{"formula": "hydrogenated amorphous silicon carbonitride (SiCN:H) with 21% H (modelled as Si46N32C26H28)", "case": "reaction Si-C + HF → Si-F + H-C of one molecule with one Si-C bond, mean over 3 typical bonds", "xc": "rev-vdW-DF2 on r2SCAN+rVV10 geometries", "remark": "the same calculation in r2SCAN+rVV10 missed its lab check on reaction energies; the glass is a bond-switching model; this glass's gap and easiest reactions may be those of defects; many such bonds gave no path", "reaction energy (from the free gas and the empty glass, negative if favourable) [eV]": 0.29}
{"formula": "phosphosilicate glass (PSG) with P:Si = 1:8 (Si32P4O74 model)", "case": "reaction Si-O + HBr → Si-Br + H-O of one molecule with one Si-O bond, lowest obtained in a survey of bonds of the same type", "xc": "r2SCAN+rVV10", "remark": "this method missed its lab check on reaction energies; the glass is a bond-switching model", "reaction energy (from the free gas and the empty glass, negative if favourable) [eV]": -0.17}
{"formula": "hydroxylated hexagonal La2O3(0001), with 10.0 OH per nm²", "case": "reaction OH* + MeSO3H → O3SMe* + H2O (surface group's replacement), 1.20 nm² cell", "xc": "rev-vdW-DF2//r2SCAN+rVV10", "remark": "not checked against measurements; the product isn't quite the equation's", "reaction energy (from the separated reactants to the separated products) [eV]": -1.49, "reaction energy (from the separated reactants to the adsorbed products, before desorption) [eV]": -1.70, "desorption energy of the gaseous product [eV]": 0.21}
{"formula": "Si(100) 2×1 with both atoms of every dimer bearing one H", "case": "etch step H(g) → H (on its neighbour Ge), with the surface's Si-Ge parted (the first reaction of H• near the Si-Ge back bond of (*Ge)2(*SiH)SiH; Ge in place of two of the site's Si neighbours), surface area of 1.18 nm² per cell", "xc": "HSE06-D3(BJ)//r2SCAN+rVV10", "remark": "not checked against measurements", "reaction energy (from the separated reactants to the product) [eV]": -0.83}